Simulation summary

| Crystal | Space group | System | Theory | Remark | Result |
|---|---|---|---|---|---|
| TlScF4 | C2/c | neutral point defect V_{Tl}, under thallium-rich conditions | DFT (r2SCAN) | - | defect formation energy 3.62 eV |
| sellaite (magnesium fluoride) | - | point defect Li_{Mg} | hybrid DFT (HSE06) | further charges may be stable | zero phonon line (electron capture at charge 0) 8.55 eV; relaxation energy (electron capture at charge 0) 1.67 eV; mean phonon energy (electron capture at charge 0) 55 meV; lower bound on the Huang Rhys factor (electron capture at charge 0) 30.7; classical barrier to nonradiative capture (electron capture at charge 0) 7.06 eV; emission peak if radiative (electron capture at charge 0) 6.88 eV |
| calcium pyrovanadate (Ca2V2O7) | P-1 | (001) facet, outermost layer O, subsurface O and O | DFT (r2SCAN) | - | outer atoms move out from slab middle (O) 0.10 Å |
| NaSbI4 | C2/m | - | r2SCAN+rVV10 | - | layer ionisation energy 6.49 eV; layer electron affinity 4.46 eV; layer thickness between outermost nuclei 3.60 Å; layer strain when freed 0.0 %; layer spacing in the crystal 6.90 Å; shortest contact between layers 4.20 Å |
| Ca6GaN5 | P6_3/mcm | point defect Ga_{Ca}, defect formation energy minimized over growth conditions | r2SCAN with HSE06 band edges | - | formation energy with Fermi level in mid gap 0.28 eV |
| scandium niobate (ScNbO4) | Pnc2 | point defect N_{O}, direct coordinates 0.34 0.74 0.57, Wyckoff symbol 4c | r2SCAN with HSE06 band edges | further charges may be stable | transition level above valence band (+3/-1) 1.85 eV; transition level below conduction band (+3/-1) 3.07 eV |
| Hf7ZrO16 | P1 | neutral point defect V_{Zr}, under zirconium-rich conditions | DFT (r2SCAN) | - | defect formation energy 15.80 eV |
| baddeleyite-type tantalum oxynitride | - | point defect W_{Ta} | hybrid DFT (HSE06) | - | zero phonon line (hole capture at charge 0) 2.38 eV; relaxation energy (hole capture at charge 0) 0.49 eV; mean phonon energy (hole capture at charge 0) 83 meV; lower bound on the Huang Rhys factor (hole capture at charge 0) 5.8; classical barrier to nonradiative capture (hole capture at charge 0) 1.85 eV; emission peak if radiative (hole capture at charge 0) 1.89 eV |
| Ag2PdSnF8 | P-1 | (110) surface, ending in F over F and F | DFT (r2SCAN) | - | tensile surface stress averaged over directions 0.5 N/m |
| beryllium oxide (BeO) | P6_3mc | Mo interstitial migration, wurtzite, 2+ charge state, unpaired electrons: 2 | DFT (r2SCAN) | - | migration barrier (within the (0 0 1) plane) 1.62 eV; upper bound on the migration barrier (in all three dimensions) 2.00 eV |
| Ag3BiO3 | I4_1 | point defect Sr_{Ag}, 8b lattice site, (x, y, z) = (0.03, 0.59, 0.12), host decomposition phases as chemical reservoirs | r2SCAN with HSE06 band edges | further charges may be stable | formation energy with Fermi level at valence band top (charge +1) 0.37 eV; formation energy with Fermi level at valence band top (charge -1) 4.48 eV |
| Ta4Ni3S16 | C2/m | neutral S vacancy, site 4i at 0.43 0 0.31, S-rich | r2SCAN+rVV10 | Another defect let the crystal relax to a form that is 6 meV per atom lower, so the crystal may be unstable, though in a metal so small a gain may come from the sampling of k-points | defect formation energy 0.78 eV |